Computed values

* monolayer Ga2SeTe2 in the α-In2Se3 structure with atomic sequence Te–Ga–Se–Ga–Te from bottom to top, in a form that is polar, but stacked as AbBaC, on the polar form's lattice: r2SCAN meta-GGA (remark: not checked against measurements; the gap closes away from the polar form, so it's sensitive to the k-mesh; the polar form is unstable) ΔE relative to the polar phase 19.17 meV per 5-atom cell
* α-In2Se3-structured AlGaS2Se monolayer ordered S-Al-Se-Ga-S from its bottom face, reference: polar form with bottom tetrahedral metal, AbCaB configuration with both cations octahedral and the middle anion centred, at the polar form's lattice constant: HSE06 on r2SCAN+rVV10 geometries (remark: not checked against measurements) ΔE relative to the polar phase 57.93 meV per 5-atom cell
* monolayer Ga2Se2Te in the α-In2Se3 structure with atomic sequence Se–Ga–Te–Ga–Se from bottom to top, P21 structure, lowest found in a 1×2 supercell, polar-phase lattice parameters: r2SCAN+rVV10 (remark: not checked against measurements; rough, as the gap is nearly or fully closed; the gap closes away from the polar form, so it's sensitive to the k-mesh; the polar form is unstable; only roughly relaxed, and may have returned to the polar or another known form) ΔE relative to the polar phase -152.00 meV per 5-atom cell
* α-In2Se3-type monolayer GaInTe3 (Te-Ga-Te-In-Te, bottom to top), reversed form, fourfold metal above, in the cell of the polar form with fourfold metal below: DFT-LDA (remark: not checked against measurements; the gap closes away from the polar form, so it's sensitive to the k-mesh; the reversed form is unstable) ΔE relative to the polar phase 297.80 meV per 5-atom cell
* an α-In2Se3-type monolayer of In2SSe2 (Se-In-S-In-Se from the bottom), in a form with sixfold metals and the middle anion off-centre, on the polar form's lattice: DFT (PBEsol) (remark: not checked against measurements) ΔE relative to the polar phase 55.13 meV per 5-atom cell
* α-In2Se3-structured AlInSeTe2 monolayer ordered Te-Al-Se-In-Te from its bottom face, relative to the polar form with its fourfold metal at the bottom, polarity-reversed form, own relaxed lattice: r2SCAN meta-GGA (remark: not checked against measurements) ΔE relative to the polar phase 285.21 meV per 5-atom cell
* Ga2S3 monolayer (α-In2Se3 prototype), at +2% biaxial strain, in a form with both metals fourfold, on the polar form's lattice: r2SCAN+rVV10 (remark: not checked against measurements) ΔE relative to the polar phase 52.59 meV per 5-atom cell
* an α-In2Se3-type monolayer of AlGaSe2Te (Se-Al-Te-Ga-Se from the bottom), the polar form is the one with its fourfold metal below, in a form with one fourfold metal, as in the reversed form, but sheared, on its own relaxed lattice: r2SCAN meta-GGA (remark: not checked against measurements; the gap closes away from the polar form, so it's sensitive to the k-mesh; the polar form is unstable) ΔE relative to the polar phase -246.21 meV per 5-atom cell